First-principles data

cubic Al1 Co2 Si1 (space group Fm-3m), +1.6% equibiaxial strain in (110), other strain components zero; PBEsol; net magnetic moment 0.28 μB/atom
rhombohedral Be2 Hg2 Se3 Te1 (space group R3m); PET-MAD-S 1.6 (machine-learned potential); lowest optical phonon at the zone centre (negative if imaginary) 14.44 cm⁻¹
tetragonal Ag2 Cd1 S4 Zr1 (space group I-42m); r2SCAN (remark: without LO-TO splitting); highest zone-center phonon frequency 362 cm-1
trigonal Cu2 Sb2 Th1 (space group P-3m1); r2SCAN+D3(BJ)-ATM+SOC; volume 23.2 Å³/atom
tetragonal Cu4 Ir1 Ni1 (space group P4/mmm); r2SCAN+rVV10; density of states within about 0.4 eV of the Fermi level 0.779 states/eV per atom
hexagonal Ag1 Pd1 (space group P-6m2); LDA; density of states within about 0.2 eV of the Fermi level 0.459 states/eV per atom; mean Fermi velocity 7.002 10⁵ m/s
rhombohedral Bi3 Ca2 Pt1 (space group R32); BEEF-vdW (remark: doubtful: the cell and its end members may not have kept one structure); energy of mixing from CaBi and PtBi in the P63/mmc structure 76.20 meV/atom
cubic Co1 Cu1 Ga1 Sc1 (space group F-43m), with the lattice vectors of ScIrCoGa; LAK; net magnetic moment 0.42 μB/atom
tetragonal Nb3 V1 W2 (space group P4/mmm); PBEsol; density of states within about 0.2 eV of the Fermi level 1.022 states/eV per atom; shear modulus (Hill average) 62.01 GPa; Young's modulus (Hill average) 170.4 GPa; elastic constant C11 354.8 GPa; elastic constant C12 154.8 GPa; elastic constant C13 168.3 GPa
MgCd3Se4 (space group R3m); MS1; volume 28.5 Å³/atom
rhombohedral Al4 Cd1 O8 Zn1 (space group R3m); PBEsol; mean electron effective mass 0.32 m_e
Be3ZnS2Se2 (space group R3m), -4.5% biaxial strain in the (0001) plane, other dimensions held; PBEsol; static dielectric constant 7.9